Calculated properties

compound & symmetry & case & functional & result & lab value \\
\hline
Pt2SiGe & Pmc21 & +0.75% uniaxial strain along [100] & DFT-PBEsol & volume 15.6 Å³ per atom & - \\
rock-salt SiC & Fm-3m & - & DFT-PBEsol & formation energy 0.38 eV per atom & SiC (phase not stated): formation enthalpy = -0.3383 eV/atom (298.15 K) \\